Simulation summary

hexagonal TlScSe2 (space group P6_3/mmc); r²SCAN+rVV10; V/N 25.6 A^3/atom